Simulation summary

Ta3V3O13 (Cm) by r2SCAN → max. atomic spin moment ms 1.297 μB
Rb3KS2 (P-4m2), Bi substituting for S, 1 in 8 by PBEsol+D3(BJ) (remark: doubtful: differences from other cells or methods may come from unequal k-meshes, smearings or other settings) → max. atomic spin moment ms 0.342 μB
Sc2MnTiO6 (R3) by TASK → max. atomic spin moment ms 4.556 μB
chromium silicon telluride (CrSiTe3) (R-3), nanosheet, layer count 1 by r²SCAN+D3(BJ) → max. atomic spin moment ms 3.321 μB
orthorhombic barium vanadium sulfide by HSE06 → max. atomic spin moment ms 1.072 μB
Cs2MoOF5 (I4mm) by HSEsol → max. atomic spin moment ms 0.528 μB
ZnVO3 (Pnma), (001) surface, 5.0 Å film by HSE06 → max. atomic spin moment ms 0.792 μB
Li2NiO2 (P-3m1), (0001) surface, 9.9 Å film by HSE06 → max. atomic spin moment ms 1.686 μB
UV2O6 (P-31m) by PBEsol+SOC → max. atomic spin moment ms 1.287 μB, maximum on-site orbital magnetic moment (absolute value) 1.373 μB
MnFe2F8(101) (I-42m), 4.3 Å thick film by r2SCAN (remark: not the ground state) → max. atomic spin moment ms 4.360 μB
CuMnBiSe3(100) (P2_1/m), 15.1 Å thick film by HSE06 (remark: not the ground state) → max. atomic spin moment ms 4.542 μB
La2FeAlO6 (I4/m) by PBEsol+SOC (remark: not the ground state) → max. atomic spin moment ms 3.953 μB, maximum on-site orbital magnetic moment (absolute value) 0.020 μB
KBaSb (F-43m), silicon incorporated on the antimony sublattice, substituted fraction x = 1/8 by r2SCAN (remark: doubtful) → max. atomic spin moment ms 0.544 μB
Cs2NaTiBr6, film with its surfaces parallel to the (110) planes, around 8 Å in thickness by PBEsol → max. atomic spin moment ms 0.858 μB
PbMn2Cl6 (P-31m) by r2SCAN → max. atomic spin moment ms 4.566 μB
andalusite (Al2SiO5), antimony incorporated on the silicon sublattice, substituted fraction x = 1/4 by HSE06 (remark: doubtful: differences from other cells or methods may come from unequal k-meshes, smearings or other settings) → max. atomic spin moment ms 0.164 μB